crystal; system; method; remark; result
gaseous MnCp(C2Me2)(CO); name: (2-butyne)(carbonyl)(cyclopentadienyl)manganese; r2SCAN-D4//ωB97X-D3(BJ); "not checked against measurements; a ground state's spin is unsure"; "vertical ionization energy 6.24 eV; adiabatic ionization energy (AIE) 6.10 eV; adiabatic electron affinity EA_ad 0.67 eV; first VDE of the corresponding monoanion 1.65 eV"
gaseous Co(CO)2(NO)(py); name: dicarbonyl(nitrosyl)(pyridine)cobalt; ωB97M-V//ωB97X-D3(BJ); "not checked against measurements; spin-contaminated"; "vertical ionization energy 6.94 eV; adiabatic ionization energy (AIE) 6.38 eV; E(neutral) − E(anion) with both at the neutral equilibrium geometry 0.12 eV; adiabatic electron affinity for forming the anion as weakly bound fragments 0.85 eV; vertical photodetachment energy of the anion (loosely associated fragments) 2.29 eV"
gaseous MnCp(CO)2(NCMe); name: (acetonitrile)dicarbonyl(cyclopentadienyl)manganese; PBE0-D3(BJ)//ωB97X-D3(BJ); not checked against measurements; "vertical ionization energy 6.36 eV; vertical photodetachment energy of the anion (loosely associated fragments) 2.11 eV"
gaseous Pd(OH)(hfac); name: (hexafluoroacetylacetonato)(hydroxo)palladium; PBE0-D3(BJ)//ωB97X-D3(BJ); not checked against measurements; "vertical ionization energy 9.17 eV; adiabatic ionization energy (AIE) 8.98 eV; E(neutral) − E(anion) with both at the neutral equilibrium geometry 2.24 eV; adiabatic electron affinity EA_ad 2.74 eV; first VDE of the corresponding monoanion 3.42 eV"